Formula & Space group & Method & Remark & Energy to give off F2 [eV per molecule] \\
\hline
Al3Sn2F17 & Cm & r2SCAN & the crystal is unstable & 4.36 \\